First-principles data

initially clean Al(110) surface with F at a coverage of 8.9 × 10¹⁴ cm⁻², recoil ejection of AlF from the surface, kick along the outward normal to the group AlF as a whole, which has 4 Al-F and 1 Al-Al bonds to the surface and whose Al lies 1.43 Å below the highest atom, 0.90 nm² cell at 0 K
functional: r²SCAN molecular dynamics
remark: not checked against measurements
estimated residual outward kinetic energy of AlF after escape, for a recoil energy of 11.63 eV: 0.24 eV
estimated residual outward kinetic energy of AlF after escape, for a recoil energy of 12 eV: 2.08 eV